Computed values

## Mg2Ti3O8 (P63mc), interstitial Ti
r²SCAN with HSE06 band edges results
remark: further charges may be stable
charge-state transition level (4+/3+) referenced to the VBM: 3.50 eV
charge-state transition level (4+/3+) under the CBM: 0.89 eV

## Mg2CdZnO4 (I-42m), V on Mg's site
r²SCAN with HSE06 band edges results
remark: further charges may be stable
charge-state transition level (3+/2+) referenced to the VBM: 1.22 eV
charge-state transition level (3+/2+) under the CBM: 1.77 eV
charge-state transition level (2+/1+) referenced to the VBM: 2.13 eV
charge-state transition level (2+/1+) under the CBM: 0.86 eV

## SrCuAs (P6₃/mmc), Sr interstitial
r²SCAN with HSE06 band edges results
remark: further charges may be stable
charge-state transition level (2+/1+) referenced to the VBM: 0.25 eV
charge-state transition level (2+/1+) under the CBM: 0.28 eV
charge-state transition level (1+/0) referenced to the VBM: 0.49 eV
charge-state transition level (1+/0) under the CBM: 0.04 eV

## rhombohedral perovskite LaAlO₃, F-for-O substitution neighboring a N-for-O substitution
r²SCAN results
remark: the host may rearrange around F_O–N_O(+2)
charge-state transition level (2+/1+) referenced to the VBM: 0.34 eV

## ordered Ga₀.₅Al₀.₅Sb (R3m), H at an interstitial site
DD-RSH-CAM results
charge-state transition level (1+/1−) referenced to the VBM: 0.46 eV
charge-state transition level (1+/1−) under the CBM: 0.70 eV

## Ag2CdSnSeS3 (Cm), N on Se's site
DD-RSH-CAM results
charge-state transition level (0/1−) referenced to the VBM: 0.74 eV
charge-state transition level (0/1−) under the CBM: 0.75 eV

## amorphous TiO₂, Co at an interstitial site, site average
r²SCAN results
remark: the same calculation in HSE06 failed its lab check; a learned potential made the glass
charge-state transition level (4+/3+) referenced to the VBM: 0.44 eV
charge-state transition level (4+/2+) referenced to the VBM: 0.75 eV

## Cu2TiSe3 (C2/m), Cu on Ti's site
DD-RSH-CAM results
remark: further charges may be stable
charge-state transition level (1−/2−) referenced to the VBM: 0.31 eV
charge-state transition level (1−/2−) under the CBM: 0.63 eV

## In₂AlSb₃ (I4̄m2), Sb-on-Al antisite defect
DD-RSH-CAM results
charge-state transition level (2+/1+) referenced to the VBM: 0.25 eV
charge-state transition level (2+/1+) under the CBM: 0.78 eV
charge-state transition level (1+/0) referenced to the VBM: 0.60 eV
charge-state transition level (1+/0) under the CBM: 0.43 eV

## PtTeSe₄ (C2/m), Pt interstitial
r²SCAN+rVV10 with HSE06 band edges results
remark: further charges may be stable
charge-state transition level (2+/1+) referenced to the VBM: 0.40 eV
charge-state transition level (2+/1+) under the CBM: 0.02 eV
charge-state transition level (1+/0) referenced to the VBM: 0.42 eV
charge-state transition level (1+/0) under the CBM: 0.01 eV

## CuNb3O8 (P21/c), Fe on Nb's site, site 4e at 0.25 0.75 0.42
DD-RSH-CAM results
remark: further charges may be stable
charge-state transition level (1−/2−) referenced to the VBM: 2.16 eV
charge-state transition level (1−/2−) under the CBM: 0.38 eV
charge-state transition level (2−/3−) referenced to the VBM: 2.35 eV
charge-state transition level (2−/3−) under the CBM: 0.19 eV

## Hg2GeO4 (Fddd), Cl on O's site
r²SCAN+rVV10 with HSE06 band edges results
charge-state transition level (1+/0) referenced to the VBM: 2.24 eV

## LiCa2C3H (P4/mbm), H vacancy
HSE06 results
charge-state transition level (1+/0) referenced to the VBM: 0.47 eV
charge-state transition level (1+/0) under the CBM: 1.52 eV
charge-state transition level (0/1−) referenced to the VBM: 1.32 eV
charge-state transition level (0/1−) under the CBM: 0.68 eV

## chalcopyrite CuBSe₂, Cu interstitial
HSE06 results
charge-state transition level (1+/1−) referenced to the VBM: 1.87 eV
charge-state transition level (1+/1−) under the CBM: 0.53 eV
charge-state transition level (1−/2−) referenced to the VBM: 2.34 eV
charge-state transition level (1−/2−) under the CBM: 0.05 eV

## Hf₂RhIrAs₂ (Pm), C-for-As substitution, 1b (0.12, 0.5, 0.88)
HSE06 results
remark: further charges may be stable
charge-state transition level (1+/1−) referenced to the VBM: 0.14 eV
charge-state transition level (1+/1−) under the CBM: 0.42 eV

## Bi₂TeS₂ (R3m), S-site vacancy, Wyckoff position 3a (0, 0, 0.83)
DD-RSH-CAM results
remark: further charges may be stable
charge-state transition level (2+/0) referenced to the VBM: 1.03 eV
charge-state transition level (2+/0) under the CBM: 0.05 eV

## LaV₂O₆(IO₃) (Pbcm), vanadium-on-La antisite defect
DD-RSH-CAM results
charge-state transition level (1+/0) referenced to the VBM: 2.12 eV

## BaZnAsF (P4/nmm), As-on-F antisite defect
r²SCAN with HSE06 band edges results
charge-state transition level (1+/0) referenced to the VBM: 0.18 eV

## Sb₂OTe₂ (C2/m), Te-site vacancy, Wyckoff site 4i, x = 0.35, y = 0, z = 0.41
DD-RSH-CAM results
remark: further charges may be stable
charge-state transition level (2+/1+) referenced to the VBM: 0.16 eV
charge-state transition level (2+/1+) under the CBM: 0.19 eV

## GeSb₂Te₄ (R3m), F-for-Te substitution, Wyckoff position 3a (0, 0, 0.44)
HSE06 results
charge-state transition level (1+/1−) referenced to the VBM: 0.16 eV
charge-state transition level (1+/1−) under the CBM: 0.25 eV

## BaGaAlTe₄ (P4/nbm), Si-for-Al substitution
HSE06 results
charge-state transition level (1+/0) referenced to the VBM: 1.56 eV
charge-state transition level (1+/0) under the CBM: 0.11 eV

## tetragonal ErPO₄, Mn-for-Er substitution
r²SCAN with HSE06 band edges results
remark: 4f levels left out
charge-state transition level (1+/0) referenced to the VBM: 0.65 eV
charge-state transition level (1+/0) under the CBM: 7.43 eV

## Te₂SO₇ (Pmn2₁), Nb-for-Te substitution
r²SCAN+rVV10 with HSE06 band edges results
remark: further charges may be stable
charge-state transition level (1+/1−) referenced to the VBM: 3.05 eV
charge-state transition level (1+/1−) under the CBM: 1.91 eV
charge-state transition level (1−/3−) referenced to the VBM: 3.42 eV
charge-state transition level (1−/3−) under the CBM: 1.53 eV

## Sn2TeSe6 (C2/m), Sb on Sn's site
HSE06 results
charge-state transition level (1+/0) referenced to the VBM: 0.25 eV
charge-state transition level (1+/0) under the CBM: 0.34 eV
charge-state transition level (0/1−) referenced to the VBM: 0.40 eV
charge-state transition level (0/1−) under the CBM: 0.20 eV

## BaZrO₃ (R3̄c), vanadium-for-Zr substitution
r²SCAN with HSE06 band edges results
charge-state transition level (1+/0) referenced to the VBM: 2.56 eV
charge-state transition level (1+/0) under the CBM: 2.14 eV
charge-state transition level (0/1−) referenced to the VBM: 3.07 eV
charge-state transition level (0/1−) under the CBM: 1.63 eV
charge-state transition level (1−/2−) referenced to the VBM: 3.88 eV
charge-state transition level (1−/2−) under the CBM: 0.82 eV

## PbTiO₃ (C2/c), Ni-for-Ti substitution, Wyck. 4e, frac. coords [0, 0.7, 0.25]
r²SCAN with HSE06 band edges results
remark: further charges may be stable
charge-state transition level (4+/2+) referenced to the VBM: 0.38 eV
charge-state transition level (4+/2+) under the CBM: 3.47 eV

## K₆Na₃GaSb₄ (P6₃/mmc), C-for-Sb substitution, 6h position, fractional coordinates 0.48, 0.96, 0.25
DD-RSH-CAM results
charge-state transition level (2+/1+) referenced to the VBM: 0.56 eV
charge-state transition level (2+/1+) under the CBM: 1.16 eV
charge-state transition level (1+/0) referenced to the VBM: 0.66 eV
charge-state transition level (1+/0) under the CBM: 1.06 eV
charge-state transition level (0/1−) referenced to the VBM: 1.36 eV
charge-state transition level (0/1−) under the CBM: 0.36 eV

## Sr₂ZnSbP (P2₁/m), C-for-P substitution
DD-RSH-CAM results
charge-state transition level (0/1−) referenced to the VBM: 0.47 eV
charge-state transition level (0/1−) under the CBM: 0.66 eV

## Si₂(CN₂)N₂ (Aea2), Si interstitial
r²SCAN with HSE06 band edges results
remark: further charges may be stable
charge-state transition level (4+/2+) referenced to the VBM: 0.38 eV

## Ca₂Ge₃O₈ (C2/m), Ge interstitial
r²SCAN with HSE06 band edges results
remark: further charges may be stable
charge-state transition level (1+/2−) referenced to the VBM: 4.18 eV
charge-state transition level (1+/2−) under the CBM: 0.88 eV

## RbTi2Br9 (P2/c), Tb on Rb's site
r²SCAN+rVV10 with HSE06 band edges results
remark: further charges may be stable; 4f levels left out
charge-state transition level (1+/0) referenced to the VBM: 1.77 eV
charge-state transition level (1+/0) under the CBM: 0.92 eV

## Ba4O3 (P-43m), interstitial H
r²SCAN+rVV10 with HSE06 band edges results
charge-state transition level (1+/0) referenced to the VBM: 0.27 eV
charge-state transition level (1+/0) under the CBM: 0.18 eV
charge-state transition level (0/1−) referenced to the VBM: 0.27 eV
charge-state transition level (0/1−) under the CBM: 0.18 eV